DFT results

1. tetragonal Ca-Li-In compound CaLiIn5 (P4/mmm): PET-MAD-S 1.6 (machine-learned potential) elastic constant C44 21.66 GPa, VRH Poisson's ratio 0.280, longitudinal sound speed in the polycrystalline material 3.170 km/s, transverse acoustic velocity vT in polycrystalline form 1.754 km/s, θD from elastic constants 200.3 K
2. rhombohedral KRhO2 (potassium rhodium oxide) (R3m): MACE-MPA-0 (machine-learned potential) elastic constant C44 21.00 GPa, VRH Poisson's ratio 0.330, longitudinal sound speed in the polycrystalline material 5.281 km/s, transverse acoustic velocity vT in polycrystalline form 2.659 km/s, θD from elastic constants 373.2 K
3. tetragonal W-Ir-Co compound W2IrCo (I4/mmm): MACE-MPA-0 (machine-learned potential) elastic constant C44 184.3 GPa, VRH Poisson's ratio 0.289, longitudinal sound speed in the polycrystalline material 5.376 km/s, transverse acoustic velocity vT in polycrystalline form 2.926 km/s, θD from elastic constants 402.5 K
4. Ca2Pt3Rh (R-3m): PET-OMAD-S (machine-learned potential) elastic constant C44 60.39 GPa, VRH Poisson's ratio 0.290, longitudinal sound speed in the polycrystalline material 4.434 km/s, transverse acoustic velocity vT in polycrystalline form 2.411 km/s, θD from elastic constants 305.7 K
5. tetragonal Al3N2P (I-4m2): PBEsol elastic constant C44 95.00 GPa, VRH Poisson's ratio 0.291, empirical-model Hv 10.68 GPa, longitudinal sound speed in the polycrystalline material 9.038 km/s, transverse acoustic velocity vT in polycrystalline form 4.904 km/s, θD from elastic constants 689.7 K
6. ZnIn2Se4 (R3m): SevenNet-l3i5+D3(BJ) (machine-learned potential) elastic constant C44 5.76 GPa, VRH Poisson's ratio 0.372
7. tetragonal Ga2AsBi (I-42d): PET-MAD-S 1.6 (machine-learned potential) elastic constant C44 41.66 GPa, VRH Poisson's ratio 0.237, longitudinal sound speed in the polycrystalline material 3.796 km/s, transverse acoustic velocity vT in polycrystalline form 2.228 km/s, θD from elastic constants 244.9 K
8. AgIn2AsS2 (I-4m2): PBEsol elastic constant C44 23.94 GPa, VRH Poisson's ratio 0.358, longitudinal sound speed in the polycrystalline material 4.035 km/s, transverse acoustic velocity vT in polycrystalline form 1.897 km/s, θD from elastic constants 216.5 K
9. tetragonal ordered CuGa0.5Al0.5Se2 (I-42m): MACE-MPA-0 (machine-learned potential) elastic constant C44 34.24 GPa, VRH Poisson's ratio 0.319, longitudinal sound speed in the polycrystalline material 4.362 km/s, transverse acoustic velocity vT in polycrystalline form 2.249 km/s, θD from elastic constants 265.9 K
10. tetragonal NaSr2NSe (P4/mmm): PBEsol elastic constant C44 25.67 GPa, VRH Poisson's ratio 0.207, longitudinal sound speed in the polycrystalline material 4.773 km/s, transverse acoustic velocity vT in polycrystalline form 2.901 km/s, θD from elastic constants 332.7 K
11. CaMg2P2 (P-3m1): PET-OMAD-S (machine-learned potential) elastic constant C44 45.86 GPa, VRH Poisson's ratio 0.210, longitudinal sound speed in the polycrystalline material 6.816 km/s, transverse acoustic velocity vT in polycrystalline form 4.130 km/s, θD from elastic constants 491.6 K
12. cubic Ta-W-Cr compound TaWCr2 (Fm-3m): PBEsol elastic constant C44 84.62 GPa, VRH Poisson's ratio 0.322, longitudinal sound speed in the polycrystalline material 5.453 km/s, transverse acoustic velocity vT in polycrystalline form 2.792 km/s, θD from elastic constants 387.7 K